According to DFT-PBEsol, diaspore (HAlO2) (Pnma) has a hole mass (harmonic mean over directions) of 2.062 m_e.
According to HSE06@PBE, rock-salt AgCl (Fm-3m) (+1.5% uniaxial strain along [110]) has a theoretical smallest direct gap of 4.658 eV. In experiments on unstrained AgCl (Fm-3m), the smallest direct gap is 5.15 eV.
According to PET-OMAD-S (machine-learned potential), Cd$_2$BeSe$_3$ (No. 156) has a lowest optical phonon at the zone centre (negative if imaginary) of 30.11 cm⁻¹.
At the PET-MAD-S 1.6 (machine-learned potential) level, SrCu2Ga (R-3m) (+1% uniaxial strain along [0001], other dimensions held) shows an energy relative to the unstrained cell of 0.432 meV/atom and a uniaxial stress, positive in tension of 0.600 GPa.